K2ClBr (space group R-3m), (11-20) surface, 6.9 Å film
functional: DFT-PBE
γ_surf: 0.24 J m-2

PbSnTe2(11-20) surface (space group R-3m), film thickness 9.2 Å
functional: BLYP
remark: doubtful: it includes the strain energy of another functional's geometry
γ_surf: 0.04 J m-2

magnesium silicon nitride(11-20) surface (space group R3m), film thickness 9.3 Å
functional: PBE+D3(BJ)
remark: doubtful: it includes the strain energy of another functional's geometry
γ_surf: 1.29 J m-2

AgTa(001) surface (space group P4/nmm), film thickness 18.1 Å
functional: PET-MAD-S 1.6 (machine-learned potential)
γ_surf: 4.51 J m-2

C2SiTi(11-20) surface (space group R3m), film thickness 8.0 Å
functional: MACE-MPA-0 (machine-learned potential)
γ_surf: 1.90 J m-2

L11 CuNi(10-10) surface (space group R-3m), film thickness 5.0 Å
functional: DFT-PBEsol
γ_surf: 2.36 J m-2

Be3ZnSTeSe2 (space group Cm), (010) surface, 15.2 Å film
functional: DFT (LDA)
remark: doubtful: it includes the strain energy of another functional's geometry
γ_surf: 1.01 J m-2

TaNbC (space group P3m1), (11-20) surface, 6.2 Å film
functional: DFT-PBEsol
γ_surf: 3.64 J m-2

Zn4S3Se (space group P3m1), (11-20) surface, 5.7 Å film
functional: PBE+D3
remark: doubtful: it includes the strain energy of another functional's geometry
γ_surf: 0.63 J m-2

Au2Ca2Pb(100) surface (space group P4/mbm), film thickness 4.0 Å
functional: PET-OMat-S (machine-learned potential)
γ_surf: 0.71 J m-2

alpha-titanium(10-10) surface (space group P6_3/mmc), film thickness 20.1 Å
functional: DFT (LDA)
remark: doubtful: it includes the strain energy of another functional's geometry
γ_surf: 2.33 J m-2
experiment: Ti (P63/mmc): mean surface energy = 1.7 J/m²

platinum(110) surface (space group Fm-3m), film thickness 4.2 Å
functional: DFT-PBEsol
γ_surf: 2.40 J m-2
experiment: Pt (Fm-3m): mean surface energy = 2.28 J/m² (solid at melting point)

CdHgSSe(11-20) surface (space group R3m), film thickness 8.5 Å
functional: DFT-PBE
remark: doubtful: it includes the strain energy of another functional's geometry
γ_surf: 0.19 J m-2

zincblende magnesium selenide(110) surface, film thickness 6.3 Å
functional: DFT-PBEsol
γ_surf: 0.53 J m-2

MgZnO2 (space group P3m1), (11-20) surface, 6.6 Å film
functional: MACE-MPA-0 (machine-learned potential)
γ_surf: 1.13 J m-2

MoN2W(110) surface (space group Pmm2), film thickness 5.0 Å
functional: DFT (LDA)
remark: doubtful: it includes the strain energy of another functional's geometry
γ_surf: 2.49 J m-2

Cr2Si6W(001) surface (space group C222), film thickness 12.8 Å
functional: MACE-MPA-0 (machine-learned potential)
γ_surf: 1.75 J m-2

CrB-type CaSi (space group Cmcm), (001) surface, 11.7 Å film
functional: MACE-MPA-0 (machine-learned potential)
γ_surf: 0.84 J m-2

Al4GeO8(001) surface (space group C2/m), film thickness 15.1 Å
functional: DFT (LDA)
remark: doubtful: it includes the strain energy of another functional's geometry
γ_surf: 1.89 J m-2

Ga2InAsSb2 (space group P3m1), (11-20) surface, 4.3 Å film
functional: revPBE+D3
remark: doubtful: it includes the strain energy of another functional's geometry
γ_surf: 0.52 J m-2

MnP-type zirconium monotelluride(010) surface, film thickness 5.6 Å
functional: DFT-PBEsol
γ_surf: 1.12 J m-2

β-tin nitride(0001) surface, film thickness 8.6 Å
functional: r2SCAN+rVV10
remark: doubtful: it includes the strain energy of another functional's geometry
γ_surf: 2.00 J m-2

C2Ge5Si(11-20) surface (space group P3m1), film thickness 7.2 Å
functional: DFT-PBEsol
γ_surf: 0.70 J m-2

AsO6PbSb(11-20) surface (space group P312), film thickness 10.4 Å
functional: MACE-MPA-0 (machine-learned potential)
γ_surf: 0.70 J m-2